First-principles data

We ran rev-vdW-DF2 on adsorbed NH2 on Mo(110) with preadsorbed N(CH3)2 at 4.5 per nm² (surface cell area 1.12 nm²) (remark: the layer rearranges into a higher form than its reference, and a lower one may exist) and found that its shortest bond from adsorbate N to surface Mo is 2.17 Å and its N-H bond length within the adsorbate is 1.02 Å.